2H-WS2 [P63/mmc] (+2.4% shear strain between [0001] and [11-20]) was studied in HSE06+D3(BJ), where its calculated E_g^dir equals 2.246 eV. As measured, unstrained WS2 (P63/mmc) has a smallest direct gap of 2.0 eV (300 K, A exciton transition energy, exciton binding not added).